DFT results

| crystal | theory | remark | activation barrier with respect to the separately adsorbed reactants [eV] |
|---|---|---|---|
| the reaction MoO(OH)Br2* + H* → MoOBr2* + H2O* on Si-terminated tetragonal MoSi2(112) | RPBE//rev-vdW-DF2 | the surface itself rearranges; only an estimate, as no saddle converged; further bonds break past the saddle | 0.96 |
| reaction TaF₅* + AlI₂* → TaF₄* + AlFI₂* on the Al-terminated Al₃Ta(110) surface | RPBE//rev-vdW-DF2 | - | 0.15 |